First-principles data

The neutral point defect O_i in 2H-germanium (calculated in a cell of 36 atoms) was studied in DFT-PBEsol, where its largest shift of a host atom equals 0.442 Å.

The neutral point defect C_i in TiNbMo2 (space group C2/m, No. 12) (calculated in a cell of 32 atoms) was studied in DFT-PBE, where its largest shift of a host atom equals 0.381 Å.